First-principles data

Crystal; Symmetry; System; Method; Remark; Result
WMoN2; P3m1; Ta substituting for Mo (site 1 of 2), 12.5% Ta; DFT-PBEsol; -; density of states within about 0.4 eV of the Fermi energy 0.365 states/eV per atom
TaNbWSi6; P2; -; DFT-PBE; -; density of states within about 0.4 eV of the Fermi energy 0.294 states/eV per atom
CoNiSi4; P4/nmm; -; DFT (LDA); doubtful; density of states within about 0.4 eV of the Fermi energy 0.202 states/eV per atom
molybdenum phosphide; P63/mmc; neutral vacancy on the Mo sublattice (site 2 of 2), 32-atom cell; DFT-PBEsol; -; density of states within about 0.4 eV of the Fermi energy 0.418 states/eV per atom
ZrTi3NbN5; I4mm; -; DFT-PBEsol; -; density of states within about 0.4 eV of the Fermi energy 0.403 states/eV per atom
C15 ZrV2; -; -; DFT-PBEsol; -; density of states within about 0.4 eV of the Fermi energy 1.796 states/eV per atom
NbTaC2; P4/mmm; -; DFT-PBEsol; -; density of states within about 0.4 eV of the Fermi energy 0.345 states/eV per atom
ReRu; P3m1; -; revPBE+SOC; -; density of states within about 0.4 eV of the Fermi energy 0.767 states/eV per atom
LuGa3; Pm-3m; -; SCAN; doubtful; density of states within about 0.4 eV of the Fermi energy 0.304 states/eV per atom
Ta2SiGe; Imm2; neutral vacancy on the Ta sublattice, 32-atom cell; r²SCAN+SOC; -; density of states within about 0.4 eV of the Fermi energy 0.432 states/eV per atom
Hf2Zr3TiN6; P3m1; O-for-N substitution (site 6 of 6), 5.56% O; optB86b-vdW; -; density of states within about 0.4 eV of the Fermi energy 0.339 states/eV per atom
Fe3CoPt5Ni3; P2/m; neutral vacancy on the Ni sublattice (next to 1 Co, 4 Fe and 7 Pt), 24-atom cell; DFT-PBE; -; "density of states within about 0.4 eV of the Fermi energy 0.867 states/eV per atom; spin polarisation of the electronic states near the Fermi level -44.62 %; total magnetization of the cell 29.63 μB; max. atomic spin moment m_s 3.192 μB"
NiAl7; P-1; neutral antisite Al on the Ni sublattice, 32-atom cell; DFT-PBE; -; density of states within about 0.4 eV of the Fermi energy 0.410 states/eV per atom
Na5C3N6; Im-3m; neutral N-on-C antisite, 28-atom cell; DFT-r2SCAN; doubtful: the average over energy may be far from the value at the Fermi level itself, and can even change the other way; density of states within about 0.4 eV of the Fermi energy 0.211 states/eV per atom
TaWSe2Te2; P3m1; neutral Te interstitial, 24-atom cell; rev-vdW-DF2; doubtful: the cells may differ in a second way, such as a distortion that only some of them made, so their differences needn't come from the stated change; density of states within about 0.4 eV of the Fermi energy 0.194 states/eV per atom
Si2CGe; P-4m2; neutral vacancy on the C sublattice, 32-atom cell; DFT-PBE; -; density of states within about 0.4 eV of the Fermi energy 0.285 states/eV per atom
ScV4N5; P4/mmm; neutral vacancy on the vanadium sublattice, 30-atom cell; DFT-PBE; -; "density of states within about 0.4 eV of the Fermi energy 0.492 states/eV per atom; spin polarisation of the electronic states near the Fermi level -1.64 %; total magnetization of the cell 1.825 μB; max. atomic spin moment m_s 0.438 μB"
AgAl; P-6m2; Pd substituting for Ag, 12.5% Pd; DFT-PBE; -; density of states within about 0.4 eV of the Fermi energy 0.267 states/eV per atom
WAu7; Im-3m; -; DFT-r2SCAN; doubtful; density of states within about 0.4 eV of the Fermi energy 0.925 states/eV per atom
ScInAlAs3; P3m1; neutral native In interstitial, 24-atom cell; DFT-PBEsol; -; density of states within about 0.4 eV of the Fermi energy 0.312 states/eV per atom
Hf6Ta2TeSSe14; -; neutral vacancy on the Hf sublattice (site 4 of 4) in a sheet, 24-atom cell; DFT-PBE; -; density of states within about 0.4 eV of the Fermi energy 0.289 states/eV per atom
HfNbCrN3; P3m1; neutral vacancy on the N sublattice (next to 3 Cr), 24-atom cell; DFT-r2SCAN; doubtful: the cells may differ in a second way, such as a distortion that only some of them made, so their differences needn't come from the stated change; "density of states within about 0.4 eV of the Fermi energy 0.330 states/eV per atom; spin polarisation of the electronic states near the Fermi level -5.98 %; total magnetization of the cell 8.703 μB; max. atomic spin moment m_s 2.241 μB"
orthorhombic palladium diselenide; Pbca; neutral vacancy on the Se sublattice, 24-atom cell; optB88-vdW; -; density of states within about 0.4 eV of the Fermi energy 0.622 states/eV per atom
Cu3Se2; Cm; Li substituting for Cu (7-fold site), 1 in 18; LAK; -; density of states within about 0.4 eV of the Fermi energy 0.558 states/eV per atom
MoReS2Te2; Imm2; -; DFT (LDA); -; density of states within about 0.4 eV of the Fermi energy 0.428 states/eV per atom
2H-niobium diselenide; -; neutral native Se interstitial, 24-atom cell; GFN1-xTB (tight binding); doubtful: it relaxed to a cell whose proportions differ from the given one's by over 8%; density of states within about 0.4 eV of the Fermi energy 0.725 states/eV per atom
Si5C4Ge; Cm; N-for-C substitution (site 4 of 4), 25% N; DFT-r2SCAN; -; density of states within about 0.4 eV of the Fermi energy 0.157 states/eV per atom
Sn2Si6C7Ge; P3m1; -; DFT (LDA); -; density of states within about 0.4 eV of the Fermi energy 0.110 states/eV per atom
Be2Pb2As3P; R3m; -; DFT-r2SCAN; -; density of states within about 0.4 eV of the Fermi energy 0.095 states/eV per atom
HfTa2C3; P-3m1; -; DFT (LDA); -; density of states within about 0.4 eV of the Fermi energy 0.264 states/eV per atom
antiperovskite Mn3AlN; Pm-3m; -; DFT (LDA); -; "density of states within about 0.4 eV of the Fermi energy 0.847 states/eV per atom; spin polarisation of the electronic states near the Fermi level -15.52 %; max. atomic spin moment m_s 0.891 μB"
MoCu2Rh; P-6m2; Mn substituting for Mo, 25% Mn; DFT-PBEsol; -; density of states within about 0.4 eV of the Fermi energy 0.871 states/eV per atom